Calculations on CoPd5Pb4Se2S2 (P-1) with DFT-r2SCAN yield a net magnetization of 0.00 Bohr magnetons per atom.